Q: What does DFT-PBEsol give for tetragonal Mg2BC2 (#139) (remark: doubtful: the cell and its end members may not have kept one structure)?
A: The energy relative to the composition-weighted average of Mg2C3 and Mg2B3 in their C2/m forms is -139.4 meV/atom.